Calculated properties

DFT (LDA) predicts that Ga₃Al₅N₃As₅ in Cm (remark: doubtful: it includes the strain energy of another functional's geometry) has a ΔEf of -0.52 eV atom⁻¹.
SevenNet-l3i5+D3(BJ) (machine-learned potential) predicts that InGaB₂N₄ in P4̄2m has a ΔEf of -0.30 eV atom⁻¹.
DFT-PBEsol gives TaNbWC₃ in Imm2 a ΔEf of -0.38 eV atom⁻¹.
PW91 predicts that Au₃Ag₃Sn₂ in Pmm2 (remark: doubtful: it includes the strain energy of another functional's geometry) has a ΔEf of -0.01 eV atom⁻¹.
DFT (LDA) gives VMo₃C₂ in Pc (remark: doubtful: it includes the strain energy of another functional's geometry) a ΔEf of -0.27 eV atom⁻¹.
DFT-PBE predicts that RuIr2NbO8 in Cmmm has a ΔEf of -1.32 eV atom⁻¹.
r²SCAN+D3(BJ) predicts that Cu8O3S in P-42m (remark: doubtful: it includes the strain energy of another functional's geometry) has a ΔEf of -0.34 eV atom⁻¹.
PBE+D3(BJ) predicts that SnO2 in P-3m1 has a ΔEf of -1.56 eV atom⁻¹. Experiment gives SnO2 (tetragonal, P42/mnm) a formation enthalpy of -580.7 kJ/mol (298 K).
PBEsol+D3(BJ) predicts that InGaSe₂ in P6̄m2 (remark: doubtful: it includes the strain energy of another functional's geometry) has a ΔEf of -0.44 eV atom⁻¹.
MS2 gives Pb2SiC in P-6m2 (remark: doubtful: it includes the strain energy of another functional's geometry) a ΔEf of 2.22 eV atom⁻¹.
PBE+D3(BJ) predicts that Cd₂Zn₂Se₂TeS in P3 (remark: doubtful: it includes the strain energy of another functional's geometry) has a ΔEf of -0.61 eV atom⁻¹.
rVV10 predicts that HfSnS₄ in P2/m has a ΔEf of -1.04 eV atom⁻¹.